Calculated properties

Crystal & Case & Method & Remark & Layer-averaged reaction energy per molecule [eV] & Reaction energy for reinstating the most weakly bound molecule in the layer [eV] \\
\hline
non-crystalline SiO$_{2}$ with 4.1 surface OH groups per square nanometer & full inhibitor layer of p-toluidine (bound by toluidine + OH* → C7H8N* + H2O), 1.45 nm² slab cell, inhibitor loading 3.4 molecules/nm² & optB88-vdW//r2SCAN+rVV10 & r2SCAN+rVV10 missed its lab check on layers' densities and losses; one patch of a glass that a learned potential made; the full layer is unfavourable at 200 °C and 100 Pa; the slab has a lower form; this layer may not form & -0.05 & -0.15 \\